Computed values

[r²SCAN] Ba2AmTaO6 in C2/m: electron effective mass = 4.00 m₀
[r2SCAN+rVV10] CsKCd2As2 in P4mm: 4s-projected electron count per As site in the occupied bands = 1.8, mean energy of the filled arsenic 4s states measured from the valence band edge = -10.23 eV, 4p-projected electron count per As site in the occupied bands = 4.7, mean energy of the filled arsenic 4p states measured from the valence band edge = -1.93 eV
[r2SCAN with spin–orbit coupling] Li2Al2Te3Se in C2: depth of the split-off band below the valence-band maximum = 0.74 eV, energy separation of the spin-split valence bands = 7 meV, linear-in-k valence-band spin-splitting parameter = 0.17 eV Å, conduction-band spin splitting = 0.00 meV
[r²SCAN] ZnAl5 in Amm2: cell volume per atom = 16 Å³ per atom